Simulation summary

We ran vdW-DF-cx on SnZrSe$_2$Te$_2$ (No. 8) (remark: doubtful: it includes the strain energy of another functional's geometry) and found that its formation energy from the elements is -0.68 eV atom⁻¹.
When K$_2$LaReN$_4$ (No. 82) is calculated with hybrid DFT (HSE06) (remark: doubtful: it relaxed to a cell whose proportions differ from the given one's by over 8%), the formation energy from the elements is -0.58 eV atom⁻¹.
When Ga$_2$B$_2$N$_3$P (No. 160) is calculated with PET-MAD-S 1.6 (machine-learned potential) (remark: doubtful: it includes the strain energy of another functional's geometry), the formation energy from the elements is -0.44 eV atom⁻¹.
We ran DFT (r2SCAN) on In$_3$Ga$_2$N$_2$Sb$_3$ (No. 5) and found that its formation energy from the elements is -0.08 eV atom⁻¹.
When V$_3$TaS$_2$Se$_4$Te$_2$ (No. 156) is calculated with r2SCAN+D3(BJ), the formation energy from the elements is -0.80 eV atom⁻¹.
We ran DFT (r2SCAN) on WSnO$_4$ (No. 52) (remark: doubtful: it includes the strain energy of another functional's geometry) and found that its formation energy from the elements is -2.03 eV atom⁻¹. As measured, WSnO4 (phase not stated) has a formation enthalpy of -1163 kJ/mol, or -2.009 eV/atom (298 K).
When α-zinc pyrovanadate (No. 15) is calculated with DFT (r2SCAN), the formation energy from the elements is -2.24 eV atom⁻¹.
When Bi$_2$Ta$_2$O$_7$ (No. 227) is calculated with optB86b-vdW (remark: doubtful: it includes the strain energy of another functional's geometry), the formation energy from the elements is -2.20 eV atom⁻¹.